Q: What does rev-vdW-DF2 give for Mo(C6H6)2 on the Si-terminated (112) surface of tetragonal MoSi2 bearing 4.8 CH3 species per nm² (1.65 nm² surface supercell)?
A: The longest Mo-C bond length in the adsorbate is 2.29 Å and the intramolecular C–C bond length of the adsorbed species is 1.42 Å.